formula & system & theory & remark & O 1s binding energy shift without final-state effects, relative to the O average in the defect-free film [eV] & O 1s binding energy shift in the initial-state approximation, relative to the same atom without the defect [eV] \\
\hline
non-crystalline InGaZnO$_4$ formed by cooling at 270 kelvin per picosecond & O atom (bonded to 1 In, 1 Ga and 1 Zn; 3.11 Å from the defect) at interstitial H (charge -1; as H on metal; nearest metals Ga at 1.6 Å, Ga at 2.0 Å, In at 2.6 Å, Zn at 3.5 Å and Zn at 3.5 Å) & r2SCAN & not checked against measurements; a learned potential made the glass; usually not the lowest form at this charge; without the cell's charged background, about 0.2 eV higher per unit of positive charge; with the core hole its sign may differ & -0.14 & 0.11 \\